DFT results

We ran r²SCAN+U on the (021) surface of FeLi4O6Sb (C2, no. 5) and found that its surface energy σ is 1.09 J m-2.
When CaB4O6F2 (P-1) is calculated with r²SCAN+rVV10, the incompressibility is 28 GPa.
We ran CCSD(T) on pairs of molecules (with Hartree-Fock, MP2 and D4 for the rest) on CHCl3 (Pnma) and found that its coupled-cluster CCSD(T) lattice energy E_latt is 48.7 kJ mol⁻¹.
When La2C2F (C2/m) is calculated with r²SCAN+rVV10, the formation enthalpy is -1.47 eV/atom.
When FeIrO4 (Cmmm, no. 65) is calculated with r²SCAN+U, the incompressibility is 225 GPa.
When the (11-2) surface of alpha-BaZr(PO4)2 (C2/m) is calculated with r²SCAN+rVV10, the ionization potential is 7.24 eV.
When YMn2Si2 (I4/mmm) is calculated with DFT (r2SCAN), the μ₀M (noncollinearity allowed) is 0.00 T and the energy of the FM state above the lowest magnetic order (collinear or noncollinear) is 146 meV per magnetic atom.
Experimentally, MnPbRh2 (Fm-3m) has a saturation moment per atom of 1.03 μB (L2_1). When full-Heusler MnPbRh2 is calculated with DFT (r2SCAN), the net magnetic moment μ is 1.26 μ_B/atom.
We ran DFT (r2SCAN) on the (210) surface of MoNiSi (Pnma, no. 62) (no spin) and found that its surface energy σ is 2.35 J m-2.
When AlB2Li3O6 (P-1, no. 2) is calculated with DFT (r2SCAN), the net magnetic moment μ is 0.00 μ_B/atom.
When Ga2NSc6 (Fm-3m, no. 225) is calculated with DFT (r2SCAN), the shear modulus is 48 GPa and the Young's modulus (Y) is 120 GPa.
When the (041) surface of V2Rh5Si (Pbam) is calculated with DFT (r2SCAN), the surface energy σ is 2.12 J m-2.